DFT results

single F-for-O substitution in an amorphous InGaZnO₄ model obtained by cooling at 270 K ps⁻¹, O position, pre-defect bond distances (Å): 1.83 (Ga), 2.02 (Zn), 2.14 (In), 2.21 (In), EC − EF = 0, ref. ½F₂ and ½O₂ by HISS (remark: a learned potential made the glass; not checked against measurements; one site in one model; includes a lasting rearrangement of the glass) → E_form, charge state -1 1.19 eV
CH₃CH₂C(O)CHCCHCHCH(ads) on Ru(0001) by rev-vdW-DF2 (remark: this method missed its lab check) → formation energy (gas-phase references: CH₄, H₂O, H₂) 5.89 eV